Simulation summary

Within optB86b-vdW, ordered ScCu₂Al₀.₅Ga₂.₅ (No. 65) (remark: doubtful: it includes the strain energy of another functional's geometry) is found to have an energy of mixing from ScCu2Al3 and ScCu2Ga3 in the P6/mmm structure of -7.756 meV/atom.